- antiparallel stack of one upper Bi₂Se₃ layer and one lower InSe layer with the AbbA AcBaC stacking pattern, stacking written from the bottom layer up, anion sites capitalized, lattice mismatch fully accommodated by strain: LDA (remark: not checked against measurements) energy relative to AbbA BaCbA stacking 80.67 meV per unit cell, distance from the top atomic plane of the lower layer to the bottom atomic plane of the upper layer 3.544 Å, potential step (top vacuum minus bottom vacuum) -64.5 mV